Within DFT (PBEsol), InGa5PBi5 (Pmm2) (remark: metallic, and in good metals electrons carry most of the heat; the lattice part leaves out scattering by electrons, so may be too high) is found to have a lowest optical phonon frequency at Γ (imaginary shown as negative) of 18.45 1/cm, an average lattice thermal conductivity at 300 K of 2.049 W m⁻¹ K⁻¹ and an isotopically pure lattice thermal conductivity κ_pure at 300 K, averaged over x, y and z of 2.055 W m⁻¹ K⁻¹.
AlNi₂Cu₃ (P6/mmm, No. 191) was studied in DFT (PBEsol), where its density of states within about 0.2 eV of the Fermi energy equals 0.477 states/eV per atom, its Hill-averaged shear modulus G_H equals 61.79 GPa, its polycrystalline Young's modulus (Hill) equals 164.3 GPa, its elastic modulus C11 equals 253.4 GPa, its elastic modulus C12 equals 144.2 GPa and its elastic modulus C13 equals 85.91 GPa.